{"compound": "ZnCd4Te5", "space_group": "Cm", "system": "neutral Te vacancy (site 2 of 5), 30-atom cell", "method": "PBEsol+D3", "calculated widest band gap in the vicinity of the Fermi level [eV]": 0.787, "calculated E_LUMO − E_HOMO [eV]": 0.787, "measured": "Cd0.8Zn0.2Te (alloy, F-43m): optical gap = 1.57 eV (300 K, transmission cut-on energy, optical transmission)"}